r2SCAN+rVV10 run on orthorhombic silver selenide(101) slab finished: γ_surf = 0.6 J/m²
DFT (r2SCAN) run on MgZr8 (space group I4/mmm) finished: incompressibility = 81 GPa
DFT (r2SCAN) run on MgZn2BeO4 (space group I-42m) finished: lattice thermal conductivity along the a axis at 300 K from the Boltzmann transport equation with r2SCAN = 30.18 W/(m·K), κ_ph(300 K) parallel to b from the Peierls–Boltzmann equation at the r²SCAN level = 30.18 W/(m·K), c-axis phonon thermal conductivity κ_ph at T = 300 K (Boltzmann transport equation, r²SCAN meta-GGA) = 26.19 W/(m·K), phonon mean free path at 50% cumulative lattice thermal conductivity at 300 K (BTE, r2SCAN) = 82.5 nm, average LTC at 300 K excluding isotope scattering, from r2SCAN Boltzmann transport calculations = 31.29 W/(m·K), 4ph scattering rate Γ_4ph normalised by the total rate for heat-carrying modes at 300 K (BTE with r2SCAN force constants) = 5.0 %
r2SCAN+rVV10 run on Pb3CdSe4 (space group R-3m) finished: max. AOFM for longitudinal acoustic waves = 200.32 10⁻¹⁵ s³/kg, highest value of the Brillouin figure n⁷p²/(ρv) = 8836.7 10⁻⁹ m² s/kg, pressure coefficient of the mean refractive index = 29.48 10⁻³ per GPa, max. stress optical coefficient (SOC) = 96.42 per TPa
r2SCAN+rVV10 run on Ca4Fe9O17 (space group C2) finished: shear modulus μ = 62 GPa, Young modulus = 164 GPa
r2SCAN+rVV10 run on CsAg2NbSe4 (space group Ama2) finished: net spin moment = 0.0 μ_B/atom
r2SCAN+rVV10 run on tetragonal molybdenum disilicide(103) slab finished: electron work function = 4.7 eV; vs experimental value: MoSi2 (I4/mmm): work function = 4.73 eV
r2SCAN+rVV10 run on ordered HgTe0.25Se0.75 (space group P-43m) finished: crystallographic density D_x = 7.97 g/cm³, energy relative to the most stable decomposition products = 27 meV per atom, cohesive energy E_c = 1.90 eV atom⁻¹, DOS at the Fermi level = 0.01 per eV per atom